{"compound": "monoclinic zinc gold gallium selenide ZnAuGaSe₃", "space_group": "#8", "method": "r2SCAN+rVV10", "magnetic moment per atom [μB/atom]": 0.00}
{"compound": "Bi3InS6", "space_group": "P21/m", "method": "optB86b-vdW", "cell volume per atom [A^3/atom]": 25.5}